First-principles data

compound & symmetry & method & mean atomic volume [Å³ per atom] \\
\hline
Rh4SbZn3 & I4/mmm & DFT-r2SCAN & 14.1 \\
Ba2CuGa3Pd4 & P-4m2 & DFT-r2SCAN & 20.9 \\
Ba7Cl12I2 & P-6 & r²SCAN+rVV10 & 30.9 \\
Mg2MnNi2 & Immm & DFT-r2SCAN & 15.2 \\
AsAu2Te & Cm & r²SCAN+rVV10 & 23.5 \\
InRh2Ti & P4/mmm & DFT-r2SCAN & 15.7 \\
Mo8VW3 & Immm & DFT-r2SCAN & 15.5 \\
Bi4La2Zn & P-4m2 & r²SCAN+rVV10 & 30.4 \\